DFT results

Calculations on the calcium lead zirconium oxide CaPb2Zr3O9 (P4mm) with PBEsol yield a m_h* (harmonic average over directions) of 0.833 m_e.